First-principles data

H at an interstitial site near the interface between (001)-oriented bixbyite In2O3 and an amorphous Al2O3 overlayer, site in a-Al2O3 at 4.9 Å from interface no. 2, bound to 1 O in the +1 state and to 2 Al in the -1 state by HSE06 (remark: one site in one model; this method missed its lab check) => isotropic 1H hyperfine splitting constant of the atom bearing the most spin density, in the 0 charge state 1393.2 MHz